Calculations on the gas-phase reaction MoOCl4 + SiF(OSiH3)3 → Mo(OSi(OSiH3)3)Cl4F (second reactant: a molecular model of a fluoride; surface modeled: silica) with transition-state theory with Eckart tunneling on r²SCAN-D4//ωB97X-D3(BJ) (remark: not checked against measurements) yield a log10 rate constant (cm3 molecule-1 s-1, 100 °C, high-P limit) of -32.0, a log10 rate constant (cm3 molecule-1 s-1, 200 °C, high-P limit) of -28.7, a log10 rate constant (cm3 molecule-1 s-1, 300 °C, high-P limit) of -26.6 and a log10 rate constant (cm3 molecule-1 s-1, 400 °C, high-P limit) of -25.0.
Calculations on an F atom (bonded to C; one of 5 alike) of intact adsorbed hexafluoroacetylacetone (enol) on bare monoclinic HfO2(-111) (coverage 0.76 per nm²) with PBEsol ΔSCF on r²SCAN+rVV10 geometries (remark: not checked against measurements; at best metastable, as a reacted form is lower) yield a F 1s BE shift (ref. C-bonded F in Hhfac gas, 1.35 Å from its non-H neighbor) of -1.02 eV.
With optB88-vdW//rev-vdW-DF2, we obtain for the reaction Si2* → 2 Si* on Al/Ni-terminated NiAl(110) (remark: the same calculation in rev-vdW-DF2 missed its lab check; the saddle has no imaginary mode on a rigid slab) an activation barrier relative to the adsorbed reactant of 0.25 eV.
With DFT-HSE06, we obtain for the silicon-indium pair ($\mathrm{Si_{i}}$–$\mathrm{In_{Si}}$) in diamond cubic silicon (Fd$\bar{3}$m) (charge 0, spin 1/2, about Cs symmetry, nucleus: Si with 4 Si at 2.36 to 2.37 Å, 4.35 Å from the atom with the most spin, mean of 2 alike) (remark: probably depends on the cell's size; the isotropic part lacks core polarization) an A$_{iso}$(²⁹Si) of -59.2 MHz and a ²⁹Si anisotropic hyperfine parameter b (with A∥ = a + 2b) of -1.02 MHz.